DFT results

SCAN+rVV10 gives MgScIr4 in F-43m a DOS near E_F (about ±0.2 eV) of 0.868 states/eV per atom.
GGA-PBEsol gives Ag2CoNiAl4 in P4mm, No. 99 a DOS near E_F (about ±0.2 eV) of 0.324 states/eV per atom, a spin polarization around the Fermi energy of 6.72 %, a polycrystalline shear modulus in the Voigt-Reuss-Hill approximation of 50.54 GPa, a Young's modulus (Voigt–Reuss–Hill average) of 134.8 GPa, a C11 of 208.8 GPa and a C12 of 88.25 GPa.
TM predicts that Hf2Mn3Ga in R-3m, No. 166 (at 5 GPa) has a DOS near E_F (about ±0.2 eV) of 0.846 states/eV per atom.
BEEF-vdW gives VTe2 (vanadium(IV) telluride) in P63mc, No. 186 (+1.5% biaxial strain in the (0001) plane) a DOS near E_F (about ±0.2 eV) of 0.861 states/eV per atom, a spin polarization around the Fermi energy of 78.41 % and a highest spin magnetic moment among all atomic sites of 1.395 μ_B.